DFT results

| crystal | system | method | remark | mean energy of the Ce f level in the conduction band (above the valence band edge) [eV] | bottom of the Ce f level in the conduction band (above the valence band edge) [eV] | top of the Ce f level in the conduction band (above the valence band edge) [eV] | filling of the Ce f level in the conduction band [%] | share on Ce of the Ce f level in the conduction band [%] |
|---|---|---|---|---|---|---|---|---|
| Ce-substituted rutile GeO2 (P42/mnm) ([Ce] = 2.2×10²¹ cm⁻³, 6.25% of Ge sites) | neutral dopant superlattice, lattice fixed at the undoped r2SCAN value, D_2h site, without SOC | HSE06 on r2SCAN geometries | not checked against measurements; another form is close in energy, and other methods may prefer it | 4.86 | 4.57 | 5.37 | 0.0 | 90 |